Calculated properties

rhombohedral GeSeSnTe (space group R3m, no. 160) by r2SCAN -> V/N 30.1 Å3/atom
trigonal GeLuSe₃ (space group P-31m, no. 162) by r2SCAN+rVV10 -> V/N 26.4 Å3/atom
monoclinic mercurous tungstate (space group Pc, no. 7) by HSE06 -> V/N 16.8 Å3/atom
tetragonal AlIr₂O₆ (space group P4₂/mnm, no. 136) by r2SCAN -> V/N 10.0 Å3/atom
rhombohedral Al₈Na₂Zn₉ (space group R-3m, no. 166) by r2SCAN -> V/N 16.9 Å3/atom
LiAs2O6 (space group C2/m) by r2SCAN+rVV10 -> V/N 9.7 Å3/atom
monoclinic O₈Si₂Sr₃Zn (space group C2/c, no. 15) by r2SCAN -> V/N 12.8 Å3/atom
triclinic AgCs₂SbSe₄ (space group P-1, no. 2) by r2SCAN+rVV10 -> V/N 34.2 Å3/atom